Calculated properties

## t-phase ZrO2 (P42/nmc) with 12.5% Y (cation-site basis) and 3.12% compensating O vacancies (O-site basis), fully relaxed, single Zr28Y4O62 SQS
r2SCAN+rVV10 results
remark: this method missed its lab check
mean static permittivity (at fixed strain): 34.8
lowest principal static permittivity (at fixed strain): 27.3
middle principal static permittivity (at fixed strain): 36.0
highest principal static permittivity (at fixed strain): 41.3

## yttrium- and titanium-doped Pca2_1 Hf0.5Zr0.5O2 with the two dopants on 12.5% and 6.25% of the cation sites respectively and 3.12% of the O sites vacant for charge compensation, fully relaxed, single Hf13Zr13Y4Ti2O62 SQS
PBEsol results
remark: the polar phase is strongly distorted
mean static permittivity (at fixed strain): 26.2
static permittivity along the long axis a (at fixed strain): 22.3
static permittivity along b (at fixed strain): 27.3
static permittivity along the polar axis c (at fixed strain): 28.9

## polar Pca2₁ phase of ZrO2 with 3.12 cat.% Gd and 3.12 cat.% Nb, fully relaxed, single Zr30GdNbO64 SQS
r2SCAN+rVV10 results
mean static permittivity (at fixed strain): 25.7
static permittivity along the long axis a (at fixed strain): 21.9
static permittivity along b (at fixed strain): 27.6
static permittivity along the polar axis c (at fixed strain): 27.5

## rutile TiO2 with 2 Al for Ti and 1 O vacancy in 16 formula units, lowest arrangement found, (100) film at -2% biaxial strain, space group Cm, the ideal rutile cell's axes, single domain at 0 K and fixed strain
r2SCAN+rVV10 with PBEsol's Born charges and ε∞ results
remark: this method missed its lab check; the rutile cell can't hold a distortion that may lower it; undoped rutile TiO2 comes out much too soft
mean static permittivity: 103
static permittivity normal to the film: 79.7
static permittivity along a: 80.0
static permittivity along b: 63.8
static permittivity along c: 166

## rutile-based superlattice of TiO2 and GeO2 layered parallel to the (001) plane, 1 and 3 cation planes in turn, stress-free, space group Cmmm, the ideal rutile cell's axes a ≤ b, single domain at 0 K and fixed strain
r2SCAN+rVV10 with PBEsol's Born charges and ε∞ results
remark: this method missed its lab check; undoped rutile TiO2 comes out much too soft
mean static permittivity: 22.2
static permittivity normal to the layers: 18.1
static permittivity along a: 24.2
static permittivity along b: 24.2
static permittivity along c: 18.1

## polar orthorhombic (Pca21) Hf0.5Zr0.5O2 with Sr on 3.12% of the cation sites and compensating vacancies on 1.56% of the O sites, (001) film, 0% epitaxial strain, one Zr16Hf15SrO63 SQS supercell
LDA results
remark: not checked against measurements
mean static permittivity (at fixed strain): 23.0
static permittivity normal to the film (at fixed strain): 24.2
mean optical permittivity: 5.27
static permittivity along the long axis a (at fixed strain): 20.3
static permittivity along b (at fixed strain): 24.5
static permittivity along the polar axis c (at fixed strain): 24.2

## polar orthorhombic (Pca21) Hf0.5Zr0.5O2 with Dy on 6.25% of the cation sites and compensating vacancies on 1.56% of the O sites, fully relaxed, single Hf15Zr15Dy2O63 SQS
LDA results
mean static permittivity (at fixed strain): 22.9
static permittivity along the long axis a (at fixed strain): 19.9
static permittivity along b (at fixed strain): 24.4
static permittivity along the polar axis c (at fixed strain): 24.2

## Ruddlesden-Popper phase Sr2TiO4 with 2 Zr substituted for Ti in a cell of 4 formula units, lowest arrangement found, stress-free, space group P21/c, the ideal Ruddlesden-Popper cell's axes a ≤ b, single domain at 0 K and fixed strain
PBEsol results
remark: the same calculation in r2SCAN+rVV10 missed its lab check
mean static permittivity: 33.9
static permittivity along a: 41.6
static permittivity along b: 41.6
static permittivity along c: 18.6

## Al-substituted m-phase HfO2 (P21/c) with an Al cation fraction of 12.5% and a compensating O-vacancy fraction of 3.12%, in-plane lattice fixed to the polar phase's (001) plane at 0% biaxial strain, most stable orientation of this phase, one Hf28Al4O62 special quasirandom structure
LDA results
remark: not checked against measurements
mean static permittivity (at fixed strain): 17.3
static permittivity normal to the film (at fixed strain, with its long axis along the film's normal and its twofold axis in the film's plane): 14.4
mean optical permittivity: 4.83
lowest principal static permittivity (at fixed strain): 14.3
middle principal static permittivity (at fixed strain): 18.1
highest principal static permittivity (at fixed strain): 19.5

## La-substituted m-phase HfO2 (P21/c) with a La cation fraction of 18.8% and a compensating O-vacancy fraction of 4.69%, fully relaxed, single Hf26La6O61 SQS
LDA results
mean static permittivity (at fixed strain): 19.0
lowest principal static permittivity (at fixed strain): 16.8
middle principal static permittivity (at fixed strain): 19.1
highest principal static permittivity (at fixed strain): 20.9

## tetragonal (P42/nmc) ZrO2 with Mo on 6.25% of the cation sites and compensating vacancies on 3.12% of the cation sites, stress-free, one quasi-random Zr29Mo2O64 cell
PBEsol results
remark: the same calculation in r2SCAN+rVV10 missed its lab check; the tetragonal cell is distorted, and is tetragonal only on average
mean static permittivity (at fixed strain): 42.2
lowest principal static permittivity (at fixed strain): 25.6
middle principal static permittivity (at fixed strain): 48.3
highest principal static permittivity (at fixed strain): 52.8

## Pca2₁ HfO2 with 6.25% Ce on the cation sites, (001) film, +3% epitaxial strain, one Hf30Ce2O64 SQS supercell
r2SCAN+rVV10 results
remark: not checked against measurements
mean static permittivity (at fixed strain): 26.4
static permittivity normal to the film (at fixed strain): 26.7
mean optical permittivity: 4.87
static permittivity along the long axis a (at fixed strain): 21.3
static permittivity along b (at fixed strain): 31.2
static permittivity along the polar axis c (at fixed strain): 26.7

## a (001) superlattice of rutile TiO2 and SiO2, 3 and 1 cation planes in turn, stress-free, space group Amm2, the ideal rutile cell's axes a ≤ b, single domain at 0 K and fixed strain
r2SCAN+rVV10 with PBEsol's Born charges and ε∞ results
remark: this method missed its lab check; the cell is polar, so this may be a frozen ferroelectric's response; undoped rutile TiO2 comes out much too soft
mean static permittivity: 57.4
static permittivity normal to the layers: 83.1
static permittivity along a: 44.6
static permittivity along b: 44.6
static permittivity along c: 83.1

## polar orthorhombic (Pca21) Hf0.5Zr0.5O2 with Si on 6.25% of the cation sites, (111) film at 0% biaxial strain, one quasi-random Hf15Zr15Si2O64 cell
LDA results
remark: not checked against measurements
mean static permittivity (at fixed strain): 24.7
static permittivity normal to the film (at fixed strain): 25.7
mean optical permittivity: 5.21
static permittivity along the long axis a (at fixed strain): 18.9
static permittivity along b (at fixed strain): 27.4
static permittivity along the polar axis c (at fixed strain): 27.8

## polar orthorhombic (Pca21) HfO2 with In on 6.25% of the cation sites and compensating vacancies on 1.56% of the O sites, (001) film, +2% epitaxial strain, one Hf30In2O63 SQS supercell
r²SCAN results
remark: not checked against measurements
mean static permittivity (at fixed strain): 23.9
static permittivity normal to the film (at fixed strain): 24.7
mean optical permittivity: 4.66
static permittivity along the long axis a (at fixed strain): 19.9
static permittivity along b (at fixed strain): 27.1
static permittivity along the polar axis c (at fixed strain): 24.7

## polar orthorhombic (Pca21) ZrO2 with Er on 6.25% of the cation sites and compensating vacancies on 1.56% of the O sites, (001) film at 0% biaxial strain, one quasi-random Zr30Er2O63 cell
r2SCAN+rVV10 results
remark: not checked against measurements
mean static permittivity (at fixed strain): 25.1
static permittivity normal to the film (at fixed strain): 28.0
mean optical permittivity: 4.98
static permittivity along the long axis a (at fixed strain): 21.1
static permittivity along b (at fixed strain): 26.3
static permittivity along the polar axis c (at fixed strain): 28.0